## zinc-blende BP, chromium incorporated on the boron sublattice, neutral, 3 unpaired electrons
HSE06 (partly with r2SCAN force constants) + T-matrix and Boltzmann transport results
remark: the same calculation in r2SCAN missed its lab check; leaves out scattering by the defect's spin or reorientation; rough, as its electronic state depends on the k-points; rough, as an atom is too loosely held to be harmonic
threshold defect concentration (lowering the lattice thermal conductivity at 300 K by 10%): 6.8e+17 cm⁻³
threshold defect concentration (lowering the lattice thermal conductivity at 300 K by 50%): 1.2e+19 cm⁻³

## O vacancy near the interface of monoclinic-phase HfO<sub>2</sub>(001) on an amorphous SiO<sub>2</sub> layer, 6.2 Å into the amorphous SiO2 from interface 1, at a site bonded to 2 Si
r²SCAN results
remark: one site in one model; a metastable level in HSE06; the same calculation in HSE06 missed its lab check
transition level above valence band of monoclinic HfO2 (+1/0): 0.51 eV

## the reaction CH3CO* → CH3C* + O* on Pt(111)
r2SCAN+rVV10//rev-vdW-DF2 results
remark: not checked against measurements
reaction energy (each species adsorbed separately): 0.15 eV

## 3C polytype of SiC (F-43m) with aluminum substituting for 3.12% of the silicon at a dopant density of 1.5×10²¹ cm⁻³, periodic array of neutral dopants, at the undoped r2SCAN lattice, no spin-orbit coupling
TASK on r2SCAN geometries results
remark: the same calculation in HSE06 missed its lab check
optical effective mass (undoped host with as many holes in rigid bands): 0.675 m_e
unscreened plasma energy (undoped host with as many holes in rigid bands): 1.76 eV

## amorphous InGaZnO<sub>4</sub>, In atom (bonded to 5 O at 2.05 to 2.23 Å), defect-free, quenched sample 3
r2SCAN with semicore states results
remark: such values missed their lab check, which had only other elements; a learned potential made the glass
quadrupole coupling C_Q of ¹¹⁵In: 340 MHz

## a Si dangling bond (backed by three Si) near the interface of HfO2/SiO2 on Si(001), 0.6 Å into the Si from interface 1, the upper (001) face of Si against SiO2, Fermi level at the VBM of Si, against H2 molecules
HSE06 results
remark: one site in one model; not checked against measurements
formation energy from the H-passivated site (charge +1): 1.20 eV
formation energy from the H-passivated site (charge 0): 1.19 eV
formation energy from the H-passivated site (charge -1): 2.00 eV

## polar orthorhombic (Pca21) HfO2 with Gd on 12.5% of the cation sites, Ce on 6.25% of the cation sites and compensating vacancies on 3.12% of the O sites, stress-free, one quasi-random Hf26Gd4Ce2O62 cell
r2SCAN+rVV10 results
remark: the polar phase is strongly distorted
mean Bader charge of Gd: 2.20 e
mean Bader charge of Hf: 2.73 e
mean Bader charge of Ce: 2.40 e
mean Bader charge of O: -1.36 e

## conversion of the ring species cyclo[CH<sub>2</sub>CH<sub>2</sub>CH<sub>2</sub>CH<sub>2</sub>CH<sub>2</sub>CH]* to cyclo[CH<sub>2</sub>CH<sub>2</sub>CH<sub>2</sub>CH<sub>2</sub>CHCH]* with release of H* onto Rh(111)
optB88-vdW//rev-vdW-DF2 results
remark: not checked against measurements
reaction energy (each species adsorbed separately): -0.25 eV

## hydroxylated (0001) surface of α-Al<sub>2</sub>O<sub>3</sub> at a bridging OH coverage of 15.3 nm⁻², band of the O-H stretch of weakly hydrogen-bonded OH bonded to two Al (3 modes per cell) at the reacting site after the step O-H* + HfCl4 → O-HfCl3* + HCl, 1.4 nm² cell
rev-vdW-DF2 results
remark: the product may have lower forms
mean length of the stretching bonds: 0.976 Å

## slab model of the orthorhombic Pca21 HfO<sub>2</sub> (001) surface (free-standing, 2 cation layers), polar axis c, with 1 × (F⁻ added on the positive face and O replaced by F on the negative face) per 26 Å² cell, faces named by its polarization as cut
HSE06 on r2SCAN+rVV10 geometries results
remark: not checked against measurements
energy of the crystal that it was cut from relative to the bulk monoclinic (P21/c) phase: 72.4 meV per cation

## ZrO<sub>2</sub>(-111) (monoclinic phase, bare surface), etch step *ZrBr + HBr(g) → *ZrBr-Br + H (on 1 O) (HBr splitting its H-Br bond; once the site has reacted with 1 HBr), 1.33 nm² cell
ωB97M-V//r2SCAN+rVV10 results
remark: not checked against measurements
adsorption energy before reaction (negative if bound): -0.58 eV

## one Re atom on free-standing pristine monolayer InSe
RPBE on r2SCAN+rVV10 geometries results
remark: not checked against measurements; may not be converged; a trap on the path costs more to leave
barrier to pass through the sheet from where it lands: 0.13 eV

## an isolated pair of neutral Ge and Tl atoms, lowest electronic state found, relative to the separate atoms
scalar-relativistic Hartree-Fock results
remark: not checked against measurements
interaction energy (0.35 Å apart): 8956.7 eV
interaction energy (0.4 Å apart): 6171.8 eV
interaction energy (0.45 Å apart): 4367.7 eV
interaction energy (0.5 Å apart): 3121.1 eV
interaction energy (0.6 Å apart): 1647.1 eV
interaction energy (0.7 Å apart): 937.6 eV

## the aqueous cleavage of the Si-O bond of Si(CH3)(OH)2-OSiH3 (a cluster model of a low-k organosilicate) by HF with H3O⁺, 3 further explicit waters, etchant at 1 mol/L, its parts already together, associative path
PBE0-D3(BJ)/SMD//B3LYP-D4 results
remark: this method missed its lab check
Gibbs energy barrier at 25 °C (largest rise from the reactants or any minimum reached first): 65.0 kJ/mol
log10 of the Eyring rate per bond in s⁻¹ (25 °C, 1 mol/L of preassociated etchant): 1.4

## the aqueous cleavage of the Ge-O bond of Ge(GeH3)3-OH (a cluster model of germanium) by H3PO4, 3 further explicit waters, etchant at 1 mol/L, associative path
LC-ωPBE-D3(BJ)/SMD//B3LYP-D4 results
remark: this method missed its lab check
Gibbs energy of the reactant complex relative to the separated reactants (25 °C): 12.0 kJ/mol
Gibbs energy of the intermediate relative to the separated reactants (adduct, 25 °C): 23.1 kJ/mol
Gibbs energy of the second transition state relative to the separated reactants (Ge-O breaks, 25 °C): 27.0 kJ/mol
Gibbs energy of the product complex relative to the separated reactants (25 °C): -7.8 kJ/mol

## amorphous SiO2 with 4.1 OH per nm², reaction O-H* + Si3H8 → O-SiH2(SiH3)* + SiH4, 1.45 nm² cell
ωB97M-V//r2SCAN+rVV10 results
remark: not checked against measurements; one patch of a glass that a learned potential made; the slab has a lower form
reaction energy (from the separated reactants to the adsorbed products): -1.39 eV
reaction energy (from the separated reactants to the separated products): -1.22 eV
desorption energy of the gaseous product: 0.17 eV